{"formula": "Co2Zn3", "sg": "P4132", "xc": "r²SCAN", "formation energy [eV/atom]": -0.1}
{"formula": "Mg17 Mo6 O36 Ru1", "sg": "P1, No. 1", "xc": "HSE", "formation energy [eV/atom]": -2.4}
{"formula": "Cu11 S9", "sg": "R3m, No. 160", "xc": "r²SCAN", "formation energy [eV/atom]": -0.3}
{"formula": "orthorhombic perovskite zinc metagermanate", "xc": "r²SCAN", "formation energy [eV/atom]": -1.7}
{"formula": "B5 Ba10 Cu1 N12", "sg": "I4̄2m, No. 121", "xc": "r²SCAN", "formation energy [eV/atom]": -1.1}
{"formula": "Au2 Bi1 La4 Y1", "sg": "P2₁2₁2₁, No. 19", "xc": "r2SCAN+rVV10", "formation energy [eV/atom]": -0.7}
{"formula": "Ir3 P2 Si1 Zr3", "sg": "P6̄2m, No. 189", "xc": "r²SCAN", "formation energy [eV/atom]": -1.2}
{"formula": "NbN (niobium(III) nitride)", "sg": "Pm3̄m, No. 221", "xc": "r²SCAN", "formation energy [eV/atom]": -0.7, "lab value": "NbN (ε, hexagonal, P63/mmc): formation enthalpy = -234 kJ/mol, or -1.21 eV/atom"}
{"formula": "Hf4 N8 Sc3", "sg": "R3̄m, No. 166", "xc": "r²SCAN", "formation energy [eV/atom]": -1.9}
{"formula": "Li12Ag12Cu10Te3I32", "sg": "P2", "xc": "r2SCAN+rVV10", "formation energy [eV/atom]": -0.5}
{"formula": "Al1 Fe2 Ta1", "sg": "I4/mmm, No. 139", "xc": "r²SCAN", "formation energy [eV/atom]": -0.3}
{"formula": "Ag2MgO4", "sg": "I41/amd", "xc": "r²SCAN", "formation energy [eV/atom]": -0.8}